bare monoclinic HfO2(-111), surface Hf atom (bonded to 6 O, and to O of the adsorbate; 0.9 Å below the adsorbate-free surface's top heavy atom; one of 3 alike) beside reacted dicobalt hexacarbonyl tert-butylacetylene (rearranged), coverage 0.76 per nm²
functional: r²SCAN ΔSCF on r²SCAN+rVV10 geometries
remark: its lab check passed, but had no case like this; other products may be lower; less sure for a transition metal in a compound
initial-state Hf 4f7/2 chemical shift referenced to the substrate signal: 0.10 eV